Calculated properties

wurtzite GaN, cobalt dopant on a gallium site (CoGa), charge +1, spin 5/2, about C3v symmetry, nucleus: Ga with 4 N at 1.94 to 1.99 Å, 3.2 Å from the atom with the most spin, mean of 3 alike by HSE (remark: the isotropic part lacks core polarization) => isotropic ⁶⁹Ga hyperfine coupling a -2.12 MHz, axial ⁶⁹Ga hyperfine coupling b (A∥ = a + 2b) 1.48 MHz